Computed values

HSE06 hybrid DFT gives Sr3AlGaAs4 (Cm) (remark: doubtful: it includes the strain energy of another functional's geometry) a mixing energy relative to Sr3Ga2As4 and Sr3Al2As4 in the C2/m structure of 0.620 meV atom⁻¹.